1. amorphous AlOF, reaction Al* + F* + HCOOH(g) → Al(HCOO)* + HF(g) at a top Al atom (originally bonded to 4 F and 2 O), in a rebuilt form of the surface, 1.39 nm² cell: ωB97M-V//r2SCAN+rVV10 (remark: not checked against measurements; one site of one small amorphous model) reaction energy of the ligand's uptake -0.84 eV
2. (100) LiF, reaction Li* + F* + SiBr4(g) → LiBr* + SiFBr3(g) at a top Li atom (originally bonded to 5 F), surface unit cell of 1.18 nm²: rev-vdW-DF2//r2SCAN+rVV10 (remark: not checked against measurements) reaction energy of the ligand's uptake -0.07 eV
3. fluorinated monoclinic ZrO₂(1̄11) surface at a F coverage of 18.0 nm⁻², reaction Zr* + F* + Sn(acac)2(g) → Zr(acac)* + SnF(acac)(g) at a top Zr atom (originally bonded to already come out onto the surface, 6.4 Å from its site, and has 6 F), after surface restructuring, in a cell of 1.33 nm²: r2SCAN+rVV10 (remark: not checked against measurements; includes a rearrangement of the surface; the surface has many rebuilt forms, and lower ones may exist; the surface is metastable, as it has a lower form) reaction energy of the ligand's uptake -1.12 eV
4. (110) ZnF₂, reaction Zn* + F* + SiCl4(g) → ZnCl* + SiFCl3(g) at a top Zn atom (originally bonded to 5 F), surface unit cell of 1.65 nm²: rev-vdW-DF2//r2SCAN+rVV10 (remark: not checked against measurements) reaction energy of the ligand's uptake -0.77 eV
5. GaF3(01-12) at its fivefold site, reaction Ga(CH3)2* + F* + CH4(g) → Ga(CH3)3* + HF(g) at a top Ga atom (originally bonded to 5 F), 2.01 nm² cell: HSE06-D3(BJ)//r2SCAN+rVV10 (remark: not checked against measurements; a state may be metastable) reaction energy of the ligand's uptake 1.93 eV
6. HfF₄(100) surface with one added formula unit of HfF₄, reaction Hf* + F* + HCOOH(g) → Hf(HCOO)* + HF(g) at the added Hf atom (originally bonded to 6 F), surface unit cell of 1.52 nm²: HSE06-D3(BJ)//r2SCAN+rVV10 (remark: not checked against measurements) reaction energy of the ligand's uptake -0.48 eV
7. bare rutile TiO2(110), reaction Ti(hfac)2* + Hhfac(g) → Ti(hfac)3* + H* (on O) at a top Ti atom (originally bonded to 5 O), 1.15 nm² cell: r2SCAN+rVV10 (remark: not checked against measurements; a state may be metastable; crowded by its periodic images; sensitive to the slab's thickness) reaction energy of the ligand's uptake -0.87 eV
8. (001) SnF₄, reaction Sn(py)* + pyridine(g) → Sn(py)2* (py = pyridine) at a top Sn atom (originally bonded to 6 F), surface unit cell of 1.65 nm²: HSE06-D3(BJ)//r2SCAN+rVV10 (remark: not checked against measurements; a state may be metastable) reaction energy of the ligand's uptake -0.66 eV